DFT results

tetragonal HfZr2Pd2 in P4/mbm; r2SCAN meta-GGA; mean Bader charge (Hf) 0.71 e; mean Bader charge (Zr) 1.43 e; mean Bader charge (Pd) -1.79 e
La2AsBr2 in P-3m1; r2SCAN+rVV10; interband ε2 (3 eV) 5.3; interband ε2 (5 eV) 3.0
triclinic BaAlSi5O2N7 in P1; r2SCAN meta-GGA; r2SCAN gap without the coupling 4.48 eV
tetragonal Cd3BeS4 in I-42m; r2SCAN meta-GGA; field gradient Vzz (Be) 0.00 ×10²¹ V/m²; field gradient Vzz (S) 0.86 ×10²¹ V/m²; field gradient's asymmetry (S) 0.95; quadrupole coupling size (S) 1.45 MHz; highest NQR line (S) 0.824 MHz
monoclinic RbPbPaO5 in C2/c; r2SCAN + SOC; valence spin splitting 0.00 meV; valence spin splitting coefficient α 0.00 eV Å; conduction spin splitting 0.00 meV; conduction spin splitting coefficient α 0.00 eV Å
Sc5HfIr6 in Immm; r2SCAN meta-GGA; absorption of a small sphere in water (400 to 700 nm) 20 μm²/μm³; absorption of a small sphere in water (700 to 1350 nm) 5.2 μm²/μm³
K3La3PtO8 in R-3m; r2SCAN meta-GGA; electron mass (in the ab plane) 1.0 m_e; electron mass (along c) 1.3 m_e
rhombohedral ScAlCr2O6 in R3; r2SCAN+U; magnetisation 0.71 T
tetragonal La2ZrIrAs2O2 in P-4m2; r2SCAN meta-GGA; states at Fermi level with spin-orbit coupling 0.19 per eV per atom
orthorhombic Zr3Ir2Pd in Cmmm; r2SCAN meta-GGA; volume 18.0 Å³/atom
Mg2CuZn3 in R-3m; r2SCAN meta-GGA; width of hyperbolic range 0.00 eV; mean interband ε2 from 800 to 2500 nm 49
orthorhombic Sr2SnS4 in Pnma; r2SCAN+rVV10; bulk over shear modulus 2.81; longitudinal sound speed 4.10 km/s; transverse sound speed 2.02 km/s; mean sound speed 2.26 km/s; Debye temperature 217 K; minimum lattice thermal conductivity 0.47 W/(m K)